DFT results

| crystal | symmetry | theory | unit cell dimension a [Å] | b lattice parameter [Å] | lattice parameter c [Å] |
|---|---|---|---|---|---|
| Co6NiCu5 | No. 6 | r²SCAN | 4.355 | 4.078 | 7.511 |